First-principles data

formula, symmetry, case, method, remark, result
(100) SrAuSi₃ surface, I4mm, 6.6 Å film, DFT (LDA), -, density of states within about 0.2 eV of the Fermi level 0.488 states/eV per atom
Ni₂AsBi, P6̄m2, -, DFT-PBEsol, -, density of states within about 0.2 eV of the Fermi level 0.607 states/eV per atom; mean Fermi velocity 5.633 10⁵ m/s; shear modulus (Hill average) 34.00 GPa; Young's modulus (Hill average) 93.45 GPa; elastic constant C11 169.9 GPa; elastic constant C12 101.5 GPa
L12 ScPt₃, Pm3̄m, -, rev-vdW-DF2, -, density of states within about 0.2 eV of the Fermi level 0.710 states/eV per atom; mean Fermi velocity 3.840 10⁵ m/s
PdNi2, P-3m1, "(10-10) surface, 11.4 Å film", DFT-PBE, -, density of states within about 0.2 eV of the Fermi level 1.655 states/eV per atom; spin polarisation near the Fermi level -76.81 %; largest spin moment on one atom 0.836 μB
(001) PtPdSi₂ surface, P2₁/m, 12.1 Å film, DFT-r2SCAN, -, density of states within about 0.2 eV of the Fermi level 0.377 states/eV per atom
(010) ThWB₄ surface, Cmmm, 14.4 Å film, DFT-r2SCAN, -, density of states within about 0.2 eV of the Fermi level 0.325 states/eV per atom
(100) PtCuAl₄ surface, I422, 6.1 Å film, DFT-PBEsol, doubtful, density of states within about 0.2 eV of the Fermi level 0.520 states/eV per atom
CoAg₂Cu, P4mm, -, DFT-PBE, -, density of states within about 0.2 eV of the Fermi level 0.802 states/eV per atom; mean Fermi velocity 3.064 10⁵ m/s; spin polarisation near the Fermi level -69.54 %; largest spin moment on one atom 1.634 μB
(101̄0) HfZr surface, R3̄m, 4.5 Å film, DFT-PBEsol, -, density of states within about 0.2 eV of the Fermi level 1.690 states/eV per atom
indium mononitride, -, "(110) thin film, about 8 Å thick, with Al for the outermost In", DFT-PBE, -, density of states within about 0.2 eV of the Fermi level 0.238 states/eV per atom
(111) NaTh₃ surface, Pm3̄m, 14.3 Å film, DFT-PBEsol, doubtful, density of states within about 0.2 eV of the Fermi level 1.448 states/eV per atom
(101̄0) TaMoN₂ surface, P3̄m1, 7.5 Å film, DFT-PBEsol, -, density of states within about 0.2 eV of the Fermi level 0.432 states/eV per atom
MoTiC2, P-6m2, -, DFT-r2SCAN, -, density of states within about 0.2 eV of the Fermi level 0.386 states/eV per atom; mean Fermi velocity 5.979 10⁵ m/s
TiPtSe₃Te, Pm, "freestanding sheet, 1 layer", rev-vdW-DF2, -, density of states within about 0.2 eV of the Fermi level 0.273 states/eV per atom
(101̄0) YAgSi surface, P6̄2m, 6.0 Å film, DFT-PBE, -, density of states within about 0.2 eV of the Fermi level 0.416 states/eV per atom
(010) Pt₂GeSi surface, Pmc2₁, 6.1 Å film, DFT-PBE, -, density of states within about 0.2 eV of the Fermi level 0.548 states/eV per atom
(100) yttrium nickel borocarbide surface, I4/mmm, 5.3 Å film, rev-vdW-DF2, -, density of states within about 0.2 eV of the Fermi level 0.517 states/eV per atom
(001) rocksalt titanium(III) nitride surface, -, 8.4 Å film, DFT-r2SCAN, -, density of states within about 0.2 eV of the Fermi level 0.514 states/eV per atom
Rh, -, "(001) film, about 12 Å thick, with Co for the outermost Rh", DFT-PBE, -, density of states within about 0.2 eV of the Fermi level 1.438 states/eV per atom; spin polarisation near the Fermi level -27.53 %; largest spin moment on one atom 2.078 μB
(112̄0) WC-type molybdenum mononitride surface, -, 8.5 Å film, DFT-r2SCAN, -, density of states within about 0.2 eV of the Fermi level 0.536 states/eV per atom
(111) antifluorite diiridium phosphide surface, -, 19.4 Å film, DFT (LDA), -, density of states within about 0.2 eV of the Fermi level 0.376 states/eV per atom
(001) CoAl₂ surface, I4/mmm, 4.1 Å film, DFT-PBE, -, density of states within about 0.2 eV of the Fermi level 1.371 states/eV per atom
(112̄0) CuTiO₂ surface, R3̄m, 8.7 Å film, DFT-PBE, -, density of states within about 0.2 eV of the Fermi level 0.578 states/eV per atom
(0001) D019 Ni₃Sn surface, -, 4.2 Å film, DFT-PBEsol, -, density of states within about 0.2 eV of the Fermi level 1.412 states/eV per atom
(0001) hcp copper surface, -, 10.3 Å film, DFT-r2SCAN, -, density of states within about 0.2 eV of the Fermi level 0.339 states/eV per atom
CoAl₅, P2/m, -, DFT-PBEsol, -, density of states within about 0.2 eV of the Fermi level 0.385 states/eV per atom; shear modulus (Hill average) 60.17 GPa; Young's modulus (Hill average) 152.9 GPa; Poisson's ratio (Hill average) 0.271; longitudinal speed of sound in a polycrystal 7.157 km/s; transverse speed of sound in a polycrystal 4.013 km/s
IrAsI, P3m1, -, optB88-vdW, -, density of states within about 0.2 eV of the Fermi level 0.583 states/eV per atom; mean Fermi velocity 4.164 10⁵ m/s
(010) W₃Ge₂Si₄ surface, C2/m, 6.9 Å film, DFT-PBEsol, -, density of states within about 0.2 eV of the Fermi level 0.679 states/eV per atom
(111) yttrium hexaboride surface, Pm3̄m, 7.0 Å film, DFT (LDA), doubtful, density of states within about 0.2 eV of the Fermi level 0.098 states/eV per atom
ZrSnS₂Se₂, P2/m, "freestanding sheet, 2 layers", PBE+rVV10L, doubtful, density of states within about 0.2 eV of the Fermi level 0.143 states/eV per atom
(111) L12 Fe₃Ga surface, -, 6.2 Å film, DFT-PBE, -, density of states within about 0.2 eV of the Fermi level 1.071 states/eV per atom; spin polarisation near the Fermi level -62.44 %; largest spin moment on one atom 2.533 μB
(110) CoNiSi₂ surface, Pmm2, 6.6 Å film, DFT (LDA), -, density of states within about 0.2 eV of the Fermi level 0.647 states/eV per atom; largest spin moment on one atom 0.000 μB